| Formula | Case | Theory | Remark | Result |
|---|---|---|---|---|
| aqueous conversion of [WO(C2HO4)(C2O4)2(H2O)]⁻ (pentagonal bipyramidal, singlet, ligand bound by 5 carboxyl O, protonated at carboxyl O) to [WO2(C2HO4)(C2H2O4)(C2O4)]⁻ (octahedral, singlet, ligand bound by 4 carboxyl O, protonated at carboxyl O ×3) | balanced by liquid water; ligand, in any protonation state: oxalate | ωB97M-V/SMD//B3LYP-D4 with 12 explicit outer waters and a learned potential's vibrations | not checked against measurements; unsure by about 10 kJ/mol | ΔG⦵ at 25 °C 17.0 kJ mol⁻¹ |
| Ti in place of Si at the coincidence phase boundary where Si-terminated CoSi2(111) meets Si-terminated 3C-SiC(111) | Si replaced by a solute atom 2.3 Å from the interface, coverage one solute per 1.10 nm², 9 and 13 surface cells matched, relative rotation 13.9°, SiC strained 1.5% and 1.5% | r2SCAN | not checked against measurements; an idealized interface, with no sites tried inside the SiC | solute segregation energy, referenced to a substitutional site in bulk CoSi2 (negative values favour segregation) -0.67 eV |